Simulation summary

With ωB97M-V//r2SCAN+rVV10, we obtain for the reaction O-Zr(C5H5)(NMe2)2* + H2O → O-Zr(C5H5)(NMe2)(OH)* + HNMe2 (co-reactant's ligand exchange; following O-H* + ZrCp(NMe2)3 → O-Zr(C5H5)(NMe2)2* + HNMe2; the grafted Zr is bonded to two O of the surface) on hydroxylated monoclinic HfO2(-111), with 2.3 terminal OH and 2.3 bridging OH per nm² (1.31 nm² cell) (remark: not checked against measurements; includes a rearrangement after desorption) a desorption energy of the gaseous product of -1.00 eV.
Calculations on the etch step (*N)2(*NH)SiBr + H2O(g) → (*N)2(*NH)Si(OH) + HBr(g) (H2O replacing Br) on β-Si<sub>3</sub>N<sub>4</sub>(0001) (NH<sub>2</sub>: 6.0 nm⁻², NH: 6.0 nm⁻²) (1.50 nm² cell) with HSE06-D3(BJ)//r2SCAN+rVV10 (remark: not checked against measurements; a better way to the gas may need less) yield a desorption energy of the gas-phase product of 0.50 eV.